Formula; Symmetry; Method; Absolute local spin moment on Pt including SOC [μ_B]
PtAuS2O8; C2/m, #12; DFT-r2SCAN; 0.51